Computed values

Ho5BTe4 (C2/m) was studied in r²SCAN (remark: 4f moments left out), where its net magnetic moment μ equals 0.00 μB per atom.
Ba11In6O3 (I4/mcm, tetragonal) was studied in r2SCAN+rVV10, where its net magnetic moment μ equals 0.00 μB per atom.
La2MgO2Se2 (P-4m2, tetragonal) was studied in HSE06, where its net magnetic moment μ equals 0.00 μB per atom.
MnPd7 (Fm-3m) was studied in r²SCAN, where its net magnetic moment μ equals 0.81 μB per atom.
Within r²SCAN, Sc3SiTe2 (R-3m, rhombohedral) is found to have a net magnetic moment μ of 0.00 μB per atom.
Within r2SCAN+rVV10, Cs3AlTe3 (P21/c) is found to have a net magnetic moment μ of 0.00 μB per atom.
BTa4Te8 (Pbam, orthorhombic) was studied in r2SCAN+rVV10, where its net magnetic moment μ equals 0.00 μB per atom.
Cu6GaO8 (Fm-3m) was studied in r2SCANh (remark: the magnetic order is undecided), where its net magnetic moment μ equals 0.07 μB per atom.
Within r²SCAN, BeCaO5Y2 (P2_1/c, monoclinic) is found to have a net magnetic moment μ of 0.00 μB per atom.
Within r²SCAN, Bi4Ge5IrO18 (Pm) is found to have a net magnetic moment μ of 0.11 μB per atom.
Within r2SCAN+rVV10, AuTe2Y (P3m1, trigonal) is found to have a net magnetic moment μ of 0.00 μB per atom.
Within r2SCAN+U, La4MgMo2O12 (C2/m, monoclinic) is found to have a net magnetic moment μ of 0.00 μB per atom.
Within r²SCAN, CuZn3InS5 (P1) is found to have a net magnetic moment μ of 0.00 μB per atom.
Within r2SCAN+rVV10, Ca2GdO3 (P-3m1) is found to have a net magnetic moment μ of 0.00 μB per atom.
Be4NbTi (F-43m, cubic) was studied in r²SCAN (remark: the magnetic order is undecided), where its net magnetic moment μ equals 0.00 μB per atom.
Y3C (C2/m) was studied in optB86b-vdW, where its net magnetic moment μ equals 0.00 μB per atom.